First-principles data

According to DFT-PBEsol, Ta grain-boundary diffusion in bcc Mo, Σ9 (114)/[1-10] symmetric tilt boundary (remark: the same calculation in r2SCAN missed its lab check; may depend on the cell's width) has an activation energy including any defect formation (along [1-10]) of 3.29 eV, an activation energy in the easiest direction minus the bulk's of -1.01 eV and an activation energy in the easiest direction minus the bulk's, plus the segregation energy of -1.42 eV.
According to PBEsol on r²SCAN+rVV10 geometries, a shorted capacitor of polar (Pca21) Hf0.5Zr0.5O2 (001) between Ti-ended TiB2(0001) electrodes (8 cation planes thick, ordered alloy, AlB2-type TiB2 strained to fit the film, abrupt single-domain model, polarization counted from cubic fluorite, polarized from bottom to top, with one O moved from the film's outermost layer into the electrode at the bottom interface, one per 79 Å², neutral cell) (remark: the same calculation in r2SCAN+rVV10 missed its lab check; includes a change in the film far from the defect) has an energy to move that O into the electrode of 7.19 eV.
At the DFT-PBEsol level, the band of the bend of OH bonded to Si (mixed with the Si-O stretch of OH bonded to Si; 3 modes per cell) at the reacting site before the step O-H* + HfCl4 → O-HfCl3* + HCl on (OH + H)/Si(100)-(2×1) with one pair on every dimer and all pairs oriented alike along the row (1.2 nm² surface cell) (remark: not checked against measurements) shows an infrared intensity (per cell, field normal to the surface) of 40 km/mol.
At the r²SCAN ΔSCF level, an In atom (neighbours O at 2.10, 2.19, 2.20, 2.26 and 2.30 Å; H at 1.80 Å; nearest metal Ga at 3.03 Å; 1.8 Å from the defect) at an O vacancy with one H 2.3 Å away (charge -1; as H on metal; the missing O was bonded to 1 In and 3 Ga; the metals nearest to the vacant site are Ga at 1.6 Å, Ga at 1.7 Å, Ga at 2.3 Å, In at 2.7 Å and Ga at 3.3 Å) in amorphous In-Ga oxide (In:Ga = 1:2) (remark: not checked against measurements; a learned potential made the glass; metals trap two of the electrons, and in HSE06 such forms are almost never as stable as charge +1; without the cell's charged background, about 0.2 eV higher per unit of positive charge) shows a core-level In 3d binding-energy shift (relative to its element's mean in the defect-free film) of -0.43 eV.
At the DFT-HSE06 level, the C_{O}–Lu_{Hf} complex in monoclinic HfO2 (space group P2_1/c) (charge 0, spin 1/2, on the O site with 3 Hf at a mean 2.08 Å, about C1 symmetry, nucleus: Lu with 6 O at 2.15 to 2.33 Å, part of the defect, 2.86 Å from the atom with the most spin) (remark: the isotropic part lacks core polarization) shows a principal ¹⁷⁵Lu hyperfine value (smallest in size) of -8.30 MHz, a principal ¹⁷⁵Lu hyperfine value (middle in size) of -9.76 MHz and a principal ¹⁷⁵Lu hyperfine value (largest in size) of -12.3 MHz.
At the r²SCAN+rVV10 level, the reaction SiH2Cl2(g) → SiH2Cl* + Cl* (dissociative adsorption; SiH2Cl goes to the Ge atom and Cl to the B atom) at the two atoms of one dimer (bare Ge and bare B) on otherwise H-covered Ge(001)-2×1 (2.56 nm² cell) shows a zero-point correction to the activation barrier (from the adsorbed state) of -0.03 eV, a zero-point correction to the transition-state energy (relative to the separated reactants) of -0.02 eV and a zero-point correction to the adsorption energy before reaction of 0.01 eV.
According to r²SCAN-D4//ωB97X-D3(BJ), the gas-phase dissociative ionization e⁻ + PtCl2(cod) → PtCl(cod) + Cl⁺ + 2 e⁻ (cod: 1,5-cyclooctadiene) (remark: not checked against measurements) has a thermochemical threshold energy at 0 K of 16.76 eV.
At the DFT-r2SCAN level, the Cl_{C}–P_{Si} complex in 4H-SiC (4H polytype, charge 0, on the C site with 4 Si at 1.88 to 1.90 Å and the Si site with 4 C at 1.89 to 1.90 Å, atom: Cl with 3 Si at 2.18 to 2.61 Å and 1 P at 2.74 Å, part of the defect) shows a Bader charge of Cl (ground state) of -0.86 e.